Computed values

When the first transition state in the aqueous cleavage of the Si-H bond of Si(SiH3)3-H (a cluster model of silicon) by F⁻ (no further explicit waters, etchant at 1 mol/L, associative path; at this point: Si-F forms) is calculated with ωB97M-V/SMD//B3LYP-D4 (remark: the vibrations don't confirm a saddle), the Wiberg bond order between the central Si and the leaving H is 0.95, the IAO atomic charge at the Si centre is 0.12 e, the IAO charge on the leaving H is -0.11 e and the bond order (Wiberg) of the nascent Si–F bond is 0.07.

When the first transition state in the aqueous cleavage of the Si-H bond of SiH(SiH3)(OH)-H (a cluster model of silicon) by water (3 further explicit waters, in pure water, associative path; at this point: Si-O forms and 2 H transfers) is calculated with ωB97M-V/SMD//B3LYP-D4, the Wiberg bond order between the central Si and the leaving H is 0.77, the IAO atomic charge at the Si centre is 0.93 e, the IAO charge on the leaving H is -0.30 e and the bond order (Wiberg) of the nascent Si–O bond is 0.42.